Calculated properties

The (101) surface of AgAlSe₂ in P4₂/m (8.6 Å thick) was studied in HSEsol, where its E_vac − E_VBM equals 6.5 eV.